Calculations on the reaction Rh(EtCp)(CO)2* + O* → Rh(cyclo[C(CHCH3)CHCHCHCH])(CO)2* + OH* on Rh(111) precovered with 7.6 O per nm² (surface cell area 1.57 nm²) with optB88-vdW//rev-vdW-DF2 (remark: the same calculation in rev-vdW-DF2 missed its lab check on clean surfaces' barriers; the layer rearranges into a higher form than its reference, and a lower one may exist; the layer has a lower arrangement that the search missed; the search may have missed a lower arrangement of the layer) yield an activation barrier from the separately adsorbed reactants of 0.69 eV.
Calculations on the Langmuir–Hinshelwood step Al(CH<sub>3</sub>)<sub>3</sub>Cl* + MoCl<sub>4</sub>* → Al(CH<sub>3</sub>)<sub>2</sub>Cl* + Mo(CH<sub>3</sub>)Cl<sub>4</sub>* on Mo(111) with optB88-vdW//rev-vdW-DF2 (remark: the same calculation in rev-vdW-DF2 missed its lab check; the path may rise further; the barrier may be far too high, as the path may not begin at the reactant's lowest pose; only an estimate, as no saddle converged; further bonds break past the saddle) yield an activation barrier from the separately adsorbed reactants of 0.50 eV.
Calculations on the elementary step cyclo[C(CH<sub>2</sub>CH<sub>3</sub>)(O)CHCCHCH]* + O* -> cyclo[C(CH<sub>2</sub>CH<sub>3</sub>)(O)CHCCCH]* + OH* on the Ir(100) surface with rev-vdW-DF2 (remark: this method missed its lab check) yield an activation barrier from the separately adsorbed reactants of 1.17 eV.
With rev-vdW-DF2, we obtain for the elementary step *Al(CH<sub>3</sub>) + *H → *Al + *CH<sub>4</sub> on the Al-terminated (10-11) surface of Ni<sub>2</sub>Al<sub>3</sub> (remark: this method missed its lab check) an activation barrier from the separately adsorbed reactants of 1.81 eV.
With RPBE//rev-vdW-DF2, we obtain for the reaction SiBr* + H* → HBr* + Si* on Mo/Si-terminated tetragonal MoSi2(110) (remark: the path's real top is probably higher; only an estimate, as no saddle converged) an activation barrier from the separately adsorbed reactants of 1.11 eV.